Computed values

At the r2SCAN+rVV10 level, the reaction SiH3Cl → SiH3* + Cl* (opening one of the surface's Si-O bonds) on dried a-SiO2 with strained, exposed Si sites and 1.4 free OH/nm² (in-plane cell area 1.45 nm²) (remark: this method missed its lab check on barriers; an unconfirmed saddle; one patch of a glass that a learned potential made; the slab has a lower form) shows an activation energy from the adsorbed state of 0.32 eV and a ΔE‡ relative to the separated reactants of -0.17 eV.